First-principles data

Calculations on a (001)-oriented surface of cubic PtGeTe [P2₁3] (6.3 Å slab) with HSE (remark: doubtful: it includes the strain energy of another functional's geometry) yield a γ_surf of 0.7 J m⁻².
Calculations on orthorhombic SrCaMg₂Zn₂Ge₄ [C222] with HSE yield a calculated E_gap of 0.0 eV.